We ran HSE06 hybrid DFT on Al2Cd2F2GeO8Si (space group No. 5) and found that its theoretical Eg^dir is 4.451 eV.
When Hf6Ga2B (space group P4/mmm) is calculated with r2SCAN meta-GGA, the R at 589 nm is 50.07 %, the refractive index n (λ = 589 nm) is 3.893, the k at 589 nm is 2.692, the refractive index n (λ = 193 nm) is 1.576 and the k at 193 nm is 2.421.